formula  case  functional  remark  C-O distance in the transition state (breaking bond) [Å]  magnitude of the transition state's imaginary frequency (rigid slab) [cm-1]  net Bader charge on the adsorbate in the transition state [e]  zero-point correction to the forward barrier [eV]
CH2C(O)CHC(C)O* → CH2C(O)CHCC* + O* on Ru(10-11)  -  rev-vdW-DF2  -  2.01  427  -1.83  -0.08
cleavage of acac* into CH3CCHC(CH3)O* and O* on Al/Sc-terminated Al3Sc(111)  acac: acetylacetonate  rev-vdW-DF2  -  1.76  355  -2.55  -0.07
the reaction CO* → C* + O* on Si-terminated PtSi(011) (axes b < a < c)  -  rev-vdW-DF2  the surface itself rearranges; a much lower path may exist  2.20  335  -2.07  -0.05
the reaction CHCO* → CHC* + O* on Ir(211)  -  rev-vdW-DF2  -  2.00  415  -1.00  -0.05
CH3CCHC(CH3)O* → CH3CCHCCH3* + O* on Al/Ir-terminated IrAl(110)  -  rev-vdW-DF2  -  1.75  351  -1.30  -0.04
the reaction HCO* → CH* + O* on W(110)  -  rev-vdW-DF2  -  1.81  449  -1.49  -0.05
the reaction CH2OH* → CH2* + OH* on Si-terminated hexagonal MoSi2(10-11)  -  rev-vdW-DF2  -  1.93  410  -1.08  -0.09
the reaction COOH* → CO* + OH* on Si-terminated C49-TiSi2(021) (axes a < c < b)  -  rev-vdW-DF2  -  2.18  76  -0.97  -0.11
reaction CO* → C* + O* on Si-terminated CoSi2(111) precovered with 3.6 CO per nm²  1.12 nm² of surface per periodic cell  rev-vdW-DF2  -  2.82  12  -2.95  -0.05
the reaction COOH* → CO* + OH* on Ni(111)  -  rev-vdW-DF2  -  1.76  295  -0.48  -0.08
splitting of an adsorbed CO species into atomic C and atomic O, both adsorbed on Rh(211)  -  rev-vdW-DF2  -  2.04  311  -0.94  -0.05
the reaction HCO* → CH* + O* on Mo(110)  -  rev-vdW-DF2  -  1.76  451  -1.40  -0.05
CH3C(N)CHO* → CH3C(CH)N* + O* on Cu(111)  -  rev-vdW-DF2  -  2.03  355  -1.49  -0.08
CH3O* → CH3* + O* on N/Ti-terminated TiN(100)  -  rev-vdW-DF2  a structure isn't fully relaxed  2.00  596  -0.87  -0.12
CCO* → C2* + O* on Pt(111)  -  rev-vdW-DF2  -  2.03  338  -0.97  -0.11